Within PBEsol on rescaled r2SCAN geometries, an additional O atom in a-Ti$_{47}$N$_{33}$O$_{20}$ (single cell, lowest-energy site, Ti neighbors at 1.88, 1.92, 2.02 and 2.09 Å, no ZPE) (remark: not checked against measurements; a learned potential made the glass) is found to have an incorporation energy per atom at the most stable site (triplet O$_{2}$ gas reference) of -4.64 eV.
an additional S atom in a-TaN (averaged over supercells, no ZPE correction) was studied in PBEsol on rescaled r2SCAN geometries (remark: not checked against measurements; the glass itself settled at a site, which makes this unsure; a most stable site has a host atom moved to another place, and a lower one may have been missed; a cell of the glass isn't fully settled; a learned potential made the glass), where its incorporation energy per atom at the most stable site (triplet S$_{2}$ gas reference) equals -2.24 eV.
an additional Ar atom in a-TiN (in one cell, at the most stable site, with nearby atoms Ti 2.44, Ti 2.61, Ti 2.64, N 2.69 Å away, without zero-point energy) was studied in PBEsol on rescaled r2SCAN geometries (remark: not checked against measurements; the glass itself settled at a site, which makes this unsure; a most stable site has a host atom moved to another place, and a lower one may have been missed; a learned potential made the glass), where its solution energy at the most stable site per atom, relative to Ar gas equals 1.99 eV.
an extra N atom in amorphous Mo2C (mean over cells, without zero-point energy) was studied in PBEsol on rescaled r2SCAN geometries (remark: not checked against measurements; a most stable site has a host atom moved to another place, and a lower one may have been missed; a cell of the glass isn't fully settled; a learned potential made the glass), where its energy of solution per solute atom at the most favorable site with respect to gas-phase N$_{2}$ equals -1.48 eV.